Boltzmann equation in r2SCAN+U gives NiTi2O5 (Cmcm) (remark: without scattering by spins) a κ<sub>lat</sub> anisotropy ratio (max/min) at room temperature from BTE calculations using r2SCAN with a Hubbard U correction of 1.08, a lowest directional κ<sub>L</sub> at room temperature (r2SCAN+U, phonon BTE) of 8.63 W/(m K), a r2SCAN+U BTE lattice thermal conductivity κ<sub>lat</sub> at room temperature, averaged over x, y and z of 8.87 W/(m K) and a mean phonon thermal conductivity κ<sub>ph</sub> at room temperature and 20 nm grain size calculated using r2SCAN with a Hubbard U correction of 3.53 W/(m K).
Boltzmann equation in r2SCAN+U gives Fe4O3F5 (Cmcm) (remark: without scattering by spins) a κ<sub>lat</sub> anisotropy ratio (max/min) at room temperature from BTE calculations using r2SCAN with a Hubbard U correction of 1.41, a lowest directional κ<sub>L</sub> at room temperature (r2SCAN+U, phonon BTE) of 5.86 W/(m K) and an isotropically averaged lattice contribution to the thermal conductivity at room temperature (DFT+U, r2SCAN functional) of 6.88 W/(m K).